compound; space group; system; theory; remark; formation energy [eV]
Al9Ag2Ti; P4/mmm; neutral Al vacancy (site 2 of 4), pure-element reservoirs, 48-atom supercell; PET-OMAD-S (machine-learned potential); -; 0.32
Sn2Pb3S4Se; Imm2; neutral Pb interstitial, pure-element reservoirs, 30-atom supercell; GGA-PBEsol; -; 2.21
CaSb3; C2/m; neutral interstitial O, 32-atom host supercell, Sb-rich regime; GGA-PBEsol; -; -2.28
GaIn5PSb5; Cm; neutral In vacancy (site 5 of 5), pure-element reservoirs, 36-atom supercell; r²SCAN; doubtful; 2.47
Mo5S6Se4; Cm; neutral S interstitial, 30-atom cell, from the pure elements; SevenNet-0+D3(BJ) (machine-learned potential); -; 1.63
ordered In0.5Ga0.5S0.5Se0.5; C2/m; neutral In interstitial, pure-element reservoirs, 24-atom supercell; r²SCAN+D3(BJ)-ATM; -; 2.03
Ga2Cd3GeO8; Cm; neutral Cd vacancy (site 2 of 3), pure-element reservoirs, 28-atom supercell; r²SCAN; doubtful; 4.15
PbK4F6; R-3c; neutral interstitial Cu, pure-element reservoirs, 44-atom supercell; LDA; doubtful: it includes the strain energy of another functional's geometry; 2.05
AuNb2C; R-3m; neutral Au vacancy, pure-element reservoirs, 28-atom supercell; HSE; doubtful: it includes the strain energy of another functional's geometry; 2.13
ordered In0.25Ga0.75P0.75Sb0.25; Pmm2; neutral Ga interstitial, pure-element reservoirs, 32-atom supercell; r²SCAN+SOC; -; 3.09
SnGeTe3; P-31m; neutral Sn vacancy, pure-element reservoirs, 30-atom supercell; rVV10; -; 1.80
KNaTeBr6; P312; neutral Br interstitial, 27-atom cell, from the pure elements; BLYP; doubtful: it includes the strain energy of another functional's geometry; 1.05
Ga2AlP2As; P3m1; neutral Al vacancy (next to 1 As and 3 P), 36-atom cell, from the pure elements; rSCAN; doubtful: it includes the strain energy of another functional's geometry; 5.10
AlGa2P3; Cm; neutral P vacancy (site 3 of 6), pure-element reservoirs, 36-atom supercell; GGA-PBEsol; -; 3.52
ordered Mg0.5Zn0.5HfRh2; R-3m; neutral Rh-on-Zn antisite, pure-element reservoirs, 32-atom supercell; MACE-MPA-0 (machine-learned potential); -; 1.19
HfRaO3; Pm-3m; neutral Ra vacancy, pure-element reservoirs, 35-atom supercell; GGA-PBEsol; -; 8.61